Task: estimate the r2SCAN+rVV10 result for In$_{4}$S in I4/m (wavelength: 193, thickness: 10).
Answer: colour coordinate b* -1, CIELAB chroma C*$_{ab}$ 1, flat-surface solar absorptance 29 %, visible light transmittance of a film 10 nm thick 14 %, hyperbolic window width ΔE 0.00 eV and difference in reflectivity between polarization directions at a wavelength of 193 nm 7 points

Q: What does PBEsol give for Ca$_{5}$CuPb$_{3}$ in P6$_{3}$/mcm (wavelength: 555, thickness: 200)?
A: The colour coordinate b* is 3, the CIELAB chroma C*$_{ab}$ is 3, the flat-surface solar absorptance is 42 %, the visible light transmittance of a film 200 nm thick is 0.00 %, the hyperbolic window width ΔE is 0.00 eV and the difference in reflectivity between polarization directions at a wavelength of 555 nm is 9 points.